{"compound": "cubic Zn4SeS3", "space_group": "P-43m", "method": "vdW-DF3-opt2", "mixing energy relative to ZnS and ZnSe in the F-43m structure [meV/atom]": 7.780}